Computed values

[MS2] Sc₂SSe₂ (Immm): calculated band gap = 0.8 eV
[PBEsol] ordered Cs₀.₅Li₀.₅CuBr₂ (I222): mean electron mass = 0.55 m_e
[OFR2] NbTa₂Si₂C₅ (P3m1): volume = 13 Å³/atom
[HSE06+D3(BJ)] W3MoS5Se3 (P3m1): calculated smallest direct gap = 1.743 eV